Q: What does DFT-r2SCAN give for a neutral missing ytterbium atom (v_Yb) in CsCl-type TlYb (under ytterbium-rich conditions)?
A: The formation energy before relaxation is 1.83 eV and the Δμ_tot is 0.0 μ_B.

Q: What does DFT-r2SCAN give for a neutral In vacancy in ZnInGaO4 in R3m (In-rich)?
A: The formation energy before relaxation is 11.07 eV.

Q: What does DFT-r2SCAN give for a neutral missing silver atom (v_Ag) in L12-ordered AgCu3 (under silver-rich conditions)?
A: The formation energy before relaxation is 1.28 eV and the Δμ_tot is 0.0 μ_B.

Q: What does DFT-r2SCAN give for a neutral missing magnesium atom (v_Mg) in cubic antiperovskite CMgNi3 (under magnesium-rich conditions)?
A: The formation energy before relaxation is 2.51 eV.

Q: What does DFT-r2SCAN give for a neutral O vacancy in Ba4Nb2O9 in P63/m (site 6h at 0.47 0.04 0.25, O-rich)?
A: The formation energy before relaxation is 6.10 eV and the Δμ_tot is 0.0 μ_B.

Q: What does DFT-r2SCAN give for a neutral missing phosphorus atom (v_P) in P4SiSnZn2 in I-4 (under phosphorus-rich conditions)?
A: The formation energy before relaxation is 3.17 eV and the Δμ_tot is 1 μ_B.

Q: What does DFT-r2SCAN give for a neutral missing nickel atom (v_Ni) in InLaNi in P-62m (2d position, fractional coordinates 1/3, 2/3, 0.5, nickel-rich environment)?
A: The formation energy before relaxation is 0.59 eV and the Δμ_tot is 0.0 μ_B.

Task: estimate the DFT-r2SCAN result for a neutral missing palladium atom (v_Pd) in B20 GaPd (under palladium-rich conditions).
Answer: formation energy before relaxation 1.88 eV and Δμ_tot 0.0 μ_B